DFT results

With DFT-r2SCAN, we obtain for Ta4CoCu3Al4 (Amm2) (at 5 GPa) a density of states within about 0.4 eV of the Fermi level of 0.668 states/eV per atom.
Calculations on orthorhombic LuMnRh2 (Pmmm, #47) with MS0 yield a density of states within about 0.4 eV of the Fermi level of 0.476 states/eV per atom and a largest spin moment on one atom of 4.056 μB.